{"compound": "MgZnCd2F8", "space_group": "Immm, No. 71", "method": "GLLB-SC", "effective mass of electrons [mₑ]": 0.56}
{"compound": "As2Se2S", "system": "freestanding sheet", "method": "PBEsol", "effective mass of electrons [mₑ]": 0.81}
{"compound": "Mg2Cd2HgTeSe4", "space_group": "C2, No. 5", "method": "r2SCAN", "effective mass of electrons [mₑ]": 0.14}
{"compound": "InGaSe2", "space_group": "Cm, No. 8", "system": "freestanding sheet, 2-layer", "method": "GLLB-SC", "effective mass of electrons [mₑ]": 0.17}
{"compound": "GeSiO4", "space_group": "P321, No. 150", "method": "PBEsol", "effective mass of electrons [mₑ]": 0.58}
{"compound": "CaMgCo4S8", "space_group": "F-43m", "method": "PBEsol", "effective mass of electrons [mₑ]": 0.41}
{"compound": "LuBiV2O8", "space_group": "I-4, No. 82", "method": "rSCAN", "remark": "doubtful", "effective mass of electrons [mₑ]": 2.58}
{"compound": "MoTe4Br", "space_group": "P-1, No. 2", "system": "freestanding sheet, 2-layer", "method": "rVV10", "effective mass of electrons [mₑ]": 0.36}
{"compound": "WMo2S6", "space_group": "Cm, No. 8", "system": "freestanding sheet, 2-layer", "method": "PBE", "effective mass of electrons [mₑ]": 0.43}
{"compound": "Mg3Zn2O5", "space_group": "C2/m", "method": "LDA", "effective mass of electrons [mₑ]": 0.29}
{"compound": "4H-PbI2", "space_group": "P63mc", "system": "sheet, 1 layer", "method": "PBE+D3(BJ)", "effective mass of electrons [mₑ]": 0.27}
{"compound": "AlInPSb", "space_group": "Cm", "method": "mBJ", "effective mass of electrons [mₑ]": 0.13}